Simulation summary

| formula | symmetry | case | method | result |
|---|---|---|---|---|
| Pd5Rh | P4/mmm | (101) surface plane, thickness t = 8.0 Å | r2SCAN | density of states N(E) averaged over approximately E_F ± 0.2 eV 2.061 states/eV per atom |
| Al3PtRu2 | P4/mmm | - | SCAN+rVV10 | density of states N(E) averaged over approximately E_F ± 0.2 eV 0.433 states/eV per atom |
| Al2Co2Ti | I4mm | - | SOGGA | density of states N(E) averaged over approximately E_F ± 0.2 eV 0.748 states/eV per atom |
| Sn2InAg | P4/mmm | - | r²SCAN+SOC | density of states N(E) averaged over approximately E_F ± 0.2 eV 0.397 states/eV per atom; average Fermi velocity 9.559 10⁵ m/s |
| La4Ba2Sb3O2 | I4/mmm | (101) surface plane, thickness t = 9.7 Å | WC | density of states N(E) averaged over approximately E_F ± 0.2 eV 0.549 states/eV per atom |
| Zr8NO2 | - | (10-10) film, about 12 Å thick (on the ordered crystal's own axes), with Se for the outermost O | PBEsol | density of states N(E) averaged over approximately E_F ± 0.2 eV 0.987 states/eV per atom |
| Ni2Pt3Co3 | Immm | (100) surface plane, thickness t = 9.1 Å | LDA | density of states N(E) averaged over approximately E_F ± 0.2 eV 1.416 states/eV per atom; spin polarisation near the Fermi level -65.58 %; maximum local spin moment 1.906 Bohr magnetons |
| D019 Ir3Mo | - | (10-10) surface plane, thickness t = 4.7 Å | PBEsol | density of states N(E) averaged over approximately E_F ± 0.2 eV 1.213 states/eV per atom |
| Al5Ga | P-3m1 | - | r²SCAN+D3(BJ) | density of states N(E) averaged over approximately E_F ± 0.2 eV 0.369 states/eV per atom |
| In4CuPt2 | R-3m | - | PBEsol | density of states N(E) averaged over approximately E_F ± 0.2 eV 0.439 states/eV per atom |
| Ga3FeSc4 | P4/mmm | (110) surface plane, thickness t = 6.8 Å | r²SCAN+rVV10 | density of states N(E) averaged over approximately E_F ± 0.2 eV 0.780 states/eV per atom; spin polarisation near the Fermi level -19.73 %; maximum local spin moment 2.845 Bohr magnetons |
| ZrVGe | I4/mmm | (001) surface, 21.6 Å film | r2SCAN | density of states N(E) averaged over approximately E_F ± 0.2 eV 0.537 states/eV per atom |